{"compound": "cyclo[CH(CH3)CH2CH2CH2CH2] adsorbed on Rh(100)", "method": "optB88-vdW//rev-vdW-DF2", "remark": "the same calculation in rev-vdW-DF2 missed its lab check", "E_ads (negative if bound) [eV]": -0.88, "ΔEf [CH4(g)/H2(g) reference] [eV]": 3.14}
{"compound": "the reaction HBr* → Br* + H* on Mo(321) precovered with 7.2 Br per nm²", "system": "1.11 nm² cell", "method": "optB88-vdW//rev-vdW-DF2", "remark": "not checked against measurements", "ΔrE for separately adsorbed species [eV]": -2.07}
{"compound": "Si27C18O45H54 model of porous organosilicate glass (SiCOH) with two methyls for every three silicon atoms", "system": "reaction Si-CH3 + H2S → Si-SH + CH4 of one molecule with one Si-CH3 bond, scissile bond of 1.84 Å chosen to give a low-energy transition structure, attacked Si center bearing 3 O and 1 C, departing C bearing 3 H and 1 Si, angled 111°, 111° and 111° from that bond", "method": "PBE0-D3(BJ) on r²SCAN+rVV10 geometries", "remark": "the same calculation in r2SCAN+rVV10 missed its lab check on reaction energies; the glass is a bond-switching model", "ΔE_rxn (vs. free molecule + empty glass, by-product removed to the gas phase, negative = favourable) [eV]": -0.69}
{"compound": "SiO2 on (001) silicon", "system": "O atom (bonded to 2 Si at 1.63 Å with an angle of 128°; 1.5 Å from the defect's centre; 1.8 Å into the amorphous SiO2 from the interface) at a regular Si-Si bond with added 2 F (charge 0; 1.1 Å into the amorphous SiO2 from the interface) in a stack", "method": "PBEsol ΔSCF on HSE06 geometries", "remark": "atoms' shifts narrowly missed their lab check; one small model of the interface; atoms move off their sites", "O 1s core-level shift relative to the same atom in the defect-free structure [eV]": 0.16, "contribution of initial-state effects to the oxygen 1s XPS shift compared with the same atom without the defect [eV]": -0.15, "screening part of the defect-induced O 1s core-level shift (same atom, with vs. without the defect) [eV]": 0.31}
{"compound": "amorphous In2O3", "system": "In atom (bonded to 6 O at 2.10 to 2.28 Å) (the lower in coupling of 2 such), defect-free, quenched sample 7", "method": "HSE06 on r²SCAN geometries", "remark": "such values missed their lab check, which had only other elements; a learned potential made the glass", "nuclear quadrupole interaction constant C_Q(¹¹⁵In) [MHz]": -170}
{"compound": "Ga2O3 in the amorphous phase", "system": "O atom (bonded to 3 Ga; 2.84 Å from the defect) at an O vacancy (charge 0; the missing O was bonded to 3 Ga; nearest metals Ga at 1.4 Å, Ga at 1.5 Å, Ga at 2.3 Å, Ga at 3.3 Å and Ga at 3.3 Å)", "method": "r2SCAN meta-GGA", "remark": "not checked against measurements; a learned potential made the glass; with the core hole its sign may differ", "initial-state contribution to the O 1s binding energy shift from the average over O atoms in the defect-free film [eV]": -0.14, "initial-state chemical shift of the O 1s XPS binding energy from the same atom's defect-free value [eV]": -0.25}
{"compound": "zinc blende GaN with Li on 12.5% of the cation sites and Ta on 12.5% of the cation sites", "system": "stress-free, one quasi-random Ga36Li6Ta6N48 cell", "method": "r²SCAN+rVV10", "remark": "the same calculation in HSE06 missed its lab check", "calculated bandgap (counting any defect levels) [eV]": 1.35}
{"compound": "C-type scandium(III) oxide", "system": "defect pair of a zirconium substitutional on scandium and a fluorine substitutional on oxygen, charge 0, on the Sc site with 6 O at 2.08 to 2.16 Å, atom: O with 3 Sc at 2.13 to 2.17 Å, 1 Zr at 2.15 Å and 1 F at 2.76 Å, 2.2 Å from the defect", "method": "r²SCAN ΔSCF", "remark": "such values missed their lab check", "O 1s binding energy shift with respect to the pristine bulk [eV]": 0.34, "initial-state O 1s binding-energy shift with respect to the pristine crystal [eV]": 0.37, "screening contribution to the O 1s binding-energy shift with respect to the pristine crystal [eV]": -0.03}